First-principles data

Calculations on In2Ga2PSb3 in Cm with PBEsol+D3(BJ) (remark: doubtful: it includes the strain energy of another functional's geometry) yield an excess enthalpy over a mechanical mixture of Cm In4PSb3 and Cm Ga4PSb3 of 18.33 meV atom⁻¹.